DFT results

Formula & Space group & Theory & Remark & Result \\
\hline
SnBe₂GeP₄ & I-4 & r2SCAN meta-GGA & - & harmonic average of the effective mass of holes over crystal directions 0.253 mₑ \\
In₂TeS & Pmn2₁ & rMS-RPBEl & - & harmonic average of the effective mass of holes over crystal directions 0.451 mₑ \\
Cu2AlBSe4 & I-4 & r2SCAN meta-GGA & - & harmonic average of the effective mass of holes over crystal directions 0.496 mₑ \\
CuLaMgAs₂ & P3m1 & DFT (PBEsol) & - & harmonic average of the effective mass of holes over crystal directions 0.299 mₑ \\
Ag2GeTe3 & Cmc21 & r2SCAN meta-GGA & doubtful: the gap is so narrow that the bands may be inverted & harmonic average of the effective mass of holes over crystal directions 0.267 mₑ \\
InCdAgS₃ & Cm & HISS & doubtful & harmonic average of the effective mass of holes over crystal directions 0.511 mₑ \\
Sn8Te5S3 & Cm & rev-vdW-DF2 & - & harmonic average of the effective mass of holes over crystal directions 0.319 mₑ; SnS–SnTe mixing energy (Pnma endmembers as reference) 33.34 meV atom⁻¹ \\
GaCs₃F₆ & R-3 & HSE06 hybrid DFT & doubtful & harmonic average of the effective mass of holes over crystal directions 3.823 mₑ \\